First-principles data

We ran OFR2 on a neutral Ni-site vacancy (site 2 of 2) in tetragonal InCuNi₂ in #119 (32-atom cell, from the pure elements) (remark: doubtful: it includes the strain energy of another functional's geometry) and found that its formation energy is 0.51 eV.
When a two-dimensional structure of monoclinic VMgI₄ in #10 (1 layer) is calculated with HSE06+D3, the calculated band gap is 3.65 eV.
We ran rVV10 on a two-dimensional structure of monoclinic Sn₂TaHf₂Se₁₀ in #12 (1 layer) and found that its formation energy is -0.65 eV per atom.
We ran mBEEF on orthorhombic HgMgS₂ in #31 and found that its formation energy is -0.89 eV per atom.